Simulation summary

When a free-standing 1.77 nm thick (10-10) film of WC (P-6m2) (14 atomic layers, unlike faces with the top one C-terminated, 300 K, current along [0001], by projection on atomic spheres) is calculated with DFT-r2SCAN (remark: magnetic here, unlike the bulk, perhaps spuriously; functionals differ widely on its moments; another spin state competes), the relative contribution of atomic layer 13 from the top (carbon) to the ballistic conductance is 2.9 % and the relative contribution of atomic layer 14 from the top (tungsten) to the ballistic conductance is 44.1 %.

When the elementary step BCl₃* + * → BCl₂* + Cl* on Mo(110) is calculated with r2SCAN+rVV10//rev-vdW-DF2 (remark: not checked against measurements), the surface reaction energy ΔE, each adsorbate in its own cell is -1.07 eV.

We ran DFT-r2SCAN on cleavage on the (110) plane of TaAl3 (I4/mmm) (D022 structure, cut between atomic planes 1.36 Å apart, with Al outermost on one side and Ta and Al on the other) (remark: not checked against measurements) and found that its relaxed work of separation W_sep in the 1×1 surface cell (both surfaces combined) is 3.48 J m-2, its rigid W_sep (both faces together, unrelaxed) is 4.56 J m-2, its maximum traction under rigid separation is 32.5 GPa, its opening δ at σ_max is 0.6 angstrom and its rigid separation energy per cut bond is 0.55 eV.

We ran r2SCAN on PBEsol geometries on randomly located oxygen interstitial defects (O_i) in TiAl (P4/mmm) (N_defects/N_sites = 11.8/100) and found that its estimated relative weight of Ti states in the Fermi-level PDOS is 96 %, its estimated relative weight of Al states in the Fermi-level PDOS is 2 % and its estimated relative weight of O states in the Fermi-level PDOS is 2 %.

When Au single atom on pristine InSe monolayer, free-standing is calculated with RPBE on r2SCAN+rVV10 geometries (remark: the same calculation in r2SCAN+rVV10 missed its lab check; may not be converged), the saddle-point energy for permeation relative to the free atom is 0.41 eV.

When As substituting for Si (AsSi) in β-Si₃N₄ (P6₃/m) (spin state with total moment 0 μB for defect charge +1 and 1 μB for defect charge 0) is calculated with DFT-r2SCAN (remark: one charge is never the lowest (negative U); such barriers missed their lab check, and real ones can be far lower), the height of the crossing point above the initial-state minimum in the configuration coordinate diagram, electron capture at q = +1 is 0.23 eV, the non-radiative electron-capture barrier by Marcus theory, starting from charge state +1 is 0.07 eV, the classical hole-capture energy barrier from the crossing of the configuration-coordinate curves, initial charge 0 is 0.42 eV and the Marcus activation energy for hole capture by the defect in charge state 0 is 0.36 eV.

We ran CCSD(T)//ωB97X-D3(BJ) on the gas-phase dissociative electron attachment e⁻ + HfF4 → HfF3⁻ + F (remark: not checked against measurements) and found that its thermochemical threshold at 0 K is 5.63 eV.

We ran r2SCAN+rVV10 on Bi(NMe2)3 adsorbed on bare Cu(111) (adsorbed as the whole molecule, 0.67 per square nanometre) (remark: partly dissociated, with a bond stretched by over 18%; at best metastable, as a reacted form is lower in r2SCAN+rVV10) and found that its Bader charge on the adsorbate (net, positive for electron loss) is -0.32 e and its adsorbate-induced work function change is -0.86 eV.

When a C atom (bonded to 2 H, C and S) of intact adsorbed EtSH on amorphous Al2O3 with 7.2 F per nm² (coverage 0.90 per nm²) is calculated with r2SCAN on r2SCAN+rVV10 geometries (remark: one small patch, and a learned potential made the glass; the surface is metastable, as it has a lower form; a bond of the surface opens), the ground-state Bader charge of C is -0.09 e, the final-state partial charge on C from Bader analysis, including the charge of the core hole is -1.09 e and the Bader electrons gained by the adsorbate upon core-hole creation (overestimates the charge transfer) is 0.10.

We ran DFT-r2SCAN on an O atom (bonded to 3 In; 3.89 Å from the defect) at interstitial H (charge -1; as H on metal; nearest metals In at 1.9 Å, In at 1.9 Å, Zn at 2.8 Å, Zn at 2.9 Å and In at 3.1 Å) in indium zinc oxide (amorphous, 5 In per 1 Zn) (remark: such values missed their lab check; a learned potential made the glass; usually not the lowest form at this charge; includes a lasting rearrangement of the glass) and found that its C_Q (e²qQ/h) of ¹⁷O is 4.67 MHz and its η_Q is 0.15.

When gaseous WMe (name: methyltungsten) is calculated with ωB97M-V//ωB97X-D3(BJ), the electronic energy gap (quartet minus sextet) is 0.41 eV.

When the aqueous conversion of [Cu(HO2)2(H2O)3] (square pyramidal, doublet, ligand bound by 2 O, protonated at O ×2) to [Cu(HO2)2(H2O)2] (square planar, doublet, ligand bound by 2 O, protonated at O ×2) (balanced by liquid water; ligand, in any protonation state: peroxide) is calculated with r2SCAN-D4/SMD//B3LYP-D4 with no outer waters (remark: not checked against measurements), the standard Gibbs free energy change at 25 °C is -0.4 kJ mol⁻¹.

We ran r2SCAN-D4//ωB97X-D3(BJ) on the gas-phase abstraction reaction of HfI₄ with CH₃ to give HfI₃ and CH₃I (remark: the same calculation in ωB97M-V missed its lab check on activation energies; the saddle lies below the separated products; part of the path wasn't followed, so the barrier may be higher; strong spin-orbit coupling is left out) and found that its transition-state enthalpy at 298 K (relative to the separated reactants, doublet path) is 50.3 kJ/mol.

We ran r2SCAN+rVV10 on the reaction O-H* + SiH2I2 → O-SiH2I* + HI (first ligand exchange) on hydroxylated α-cristobalite SiO₂(101) with 4.9 single silanols per nm² (slab model with a 1.63 nm² lateral cell) and found that its zero-point energy correction to the activation energy from the adsorbed state is 0.02 eV, its ZPE correction to the transition state energy, referenced to the separated reactants is 0.04 eV, its ZPE correction to the adsorption energy of the unreacted adsorbed state is 0.01 eV and its ZPE(separated products) − ZPE(separated reactants) is -0.11 eV.

When the reaction Si-H* + MoO2Cl2 → Si-MoO2Cl* + HCl at a full inhibitor layer of butylphosphonic acid (bound by BuPO3H2 + H* → PC4H10O3* + H2; 5.1 per nm²), less one molecule per cell, on Si(100) (2×1) reconstructed surface with every dimer atom capped by one H (1.18 nm² of surface per supercell) is calculated with rev-vdW-DF2//r2SCAN+rVV10 (remark: not checked against measurements; the separated products may be too high), the net reaction energy with reactants and products at infinite separation is 1.30 eV.

When gaseous Si(OH)(OtBu)3 (name: tris(tert-butoxy)(hydroxy)silane) is calculated with binary-encounter-Bethe (BEB) theory on Hartree-Fock orbitals with an ωB97M-V threshold (remark: not checked against measurements), the total ionisation cross section σ_ion for 70 eV electrons is 38.4 Å², the total ionisation cross section σ_ion for 100 eV electrons is 38.3 Å², the total ionisation cross section σ_ion for 200 eV electrons is 31.2 Å², the total ionisation cross section σ_ion for 500 eV electrons is 18.6 Å² and the total ionisation cross section σ_ion for 1000 eV electrons is 11.4 Å².

When initially adsorbate-free monoclinic HfO₂(1̄11) after uptake of 0.8 HF per nm² (periodic surface cell, 1.31 nm² in area) is calculated with r2SCAN+rVV10 (remark: a rebuilt layer, which a real surface needn't reach; from a provisional projection), the mean H-O ICOHP for added hydrogen bonded to 1 O is -9.44 eV and the ICOBI_avg (H–O) for added H with 1 H–O bonds is 0.80.

When an isolated system of one neutral molybdenum atom and one neutral thallium atom (unrestricted formalism, lowest electronic state obtained) is calculated with scalar-relativistic LDA (remark: unlike r2SCAN's), the N↑ − N↓ at 2 Å separation is 3.

When a Si atom (bonded to 3 Cl, and to N of the surface) of intact adsorbed Si2Cl6 on clean TiN(100) (surface coverage 0.86 nm⁻²) is calculated with RPBE ΔSCF on r2SCAN+rVV10 geometries (remark: not checked against measurements; partly dissociated, with a bond stretched by over 18%), the ΔBE(Si 2p3/2) vs. Si bonded to 3 Cl and Si in Si₂Cl₆(g) after adding Φ of the adsorbate-free surface is -5.48 eV.

When thermal TiSi₂ ALD (first pulse: TiBr₄, second pulse: SiH₂I₂, substrate: Si-terminated TiSi₂(111), Strukturbericht C54) (doses: 10 Pa for 2 s then 100 Pa for 10 s, with 5 s purges) is calculated with a mean-field microkinetic model on RPBE//rev-vdW-DF2 (worse than guessing on published processes) (remark: this model missed its lab check; saturation is unsure, as dense layers rebuild the surface; no growth of TiSi2; that may be false, as this functional puts deposition too far uphill; not yet steady), the net Si gain per ALD cycle at a substrate temperature of 300 °C is 0.0058 atoms/nm², the net Ti gain per ALD cycle at a substrate temperature of 300 °C is 0.00 atoms/nm², the net Si gain per ALD cycle at a substrate temperature of 400 °C is 0.011 atoms/nm² and the net Ti gain per ALD cycle at a substrate temperature of 400 °C is 0.00 atoms/nm².

When a (001)-oriented ferroelectric PbTiO₃ film (P4mm) sandwiched between short-circuited iridium-terminated IrAl(001) electrodes (film: 17 cation layers, termination: PbO, electrodes: IrAl (CsCl prototype) strained to the film, model: abrupt single-domain) is calculated with LDA on r2SCAN+rVV10 geometries (remark: the same calculation in HSE06 missed its lab check; the electrode is strained by up to 8.3%; sensitive to the k-mesh), the conduction-band offset from the electrode Fermi level (P away from the interface) is 0.64 eV, the Schottky barrier for electrons Φ_Bn (P toward the contact) is 0.57 eV, the p-type Schottky barrier with polarisation pointing away from the interface is 1.00 eV and the hole Schottky barrier height with polarization pointing toward the interface is 1.06 eV.

When one Ar atom in vitreous TiO₂ is calculated with r2SCAN on r2SCAN+rVV10 geometries (remark: not checked against measurements; a learned potential made the glass), the E(host + gas) − E(host) − E(free gas) at the most stable site (median of 5 cells) is 1.36 eV.

We ran PBE0-D3(BJ)//ωB97X-D3(BJ) on the gas-phase dissociative ionization e⁻ + InMe2(PH3) → InMe2 + PH3⁺ + 2 e⁻ (remark: not checked against measurements) and found that its thermochemical threshold at 0 K is 9.99 eV.

We ran ωB97M-V//ωB97X-D3(BJ) on the C₂HF₃ + H channel of gas-phase CH₂FCF₂ dissociation (parent molecule: 1,1,2-trifluoroethyl radical) (remark: not checked against measurements) and found that its D_0 is 1.80 eV.